Simulation summary

Formula, Symmetry, Theory, ΔE_f [eV/atom], observed
GaAlSe3, Cc, r2SCAN+rVV10, -0.84, -
monoclinic LuCOB, Cm, r2SCAN, -3.23, -
orthorhombic AlMg₂Y₂LiB₁₂, Pmm2, r2SCAN, -0.41, -
tetragonal SiSeS, I4̄2d, r2SCAN, -0.62, -
hexagonal titanium vanadium boride (TiVB₄), P6/mmm, r2SCAN, -0.94, -
ScPtSn, F-43m, r2SCAN, -1.11, -
trigonal sodium iron platinum oxide (NaFe₂PtO₄), P3̄m1, r2SCAN+U, -1.46, -
wolframite-type magnesium wolframate, P2/c, r2SCAN, -2.65, formation enthalpy = -1518 kJ/mol
MoO2F, P4/mmm, r2SCAN, -2.26, -
rhombohedral lead tin telluride (PbSnTe₂), R3̄m, r2SCAN+rVV10, -0.38, -
rhombohedral tantalum niobium carbide (TaNbC₂), R3̄m, r2SCAN, -0.67, -
triclinic AuPt₉As₂Se₆, P1, PBEsol, -0.29, -
rhombohedral SnGeTeSe, R3m, r2SCAN+rVV10, -0.23, -
triclinic mercury vanadium oxide (HgVO₃), P1̄, HSEsol, -1.81, -
cubic Sn₂Ag₃Si₃P₆, I4̄3m, HSEsol, -0.17, -
verbeekite (palladium diselenide), -, HSE06, -0.38, -